DFT results

Formula & System & Theory & Remark & ⁶⁹Ga Fermi-contact hyperfine constant [MHz] & Smallest-magnitude principal value of the ⁶⁹Ga hyperfine tensor [MHz] & ⁶⁹Ga hyperfine tensor eigenvalue of second-largest magnitude [MHz] & Principal ⁶⁹Ga hyperfine coupling constant of largest magnitude [MHz] \\
\hline
amorphous In-Ga-Zn-O (In:Ga:Zn = 4:2:3) & Ga atom (neighbours O at 1.90, 1.91, 1.92, 1.95 and 2.12 Å; nearest metal In at 3.16 Å; 4.94 Å from the defect) at an O vacancy (charge +1; the missing O was bonded to 1 In, 1 Ga and 1 Zn; nearest metals Ga at 1.7 Å, Zn at 1.9 Å, In at 2.1 Å, In at 3.2 Å and Ga at 3.3 Å) & LAK on r2SCAN geometries & not checked against measurements; a learned potential made the glass; the isotropic part lacks core polarization; this form is never the stable one in HSE06 & 42.4 & 40.6 & 41.0 & 45.8 \\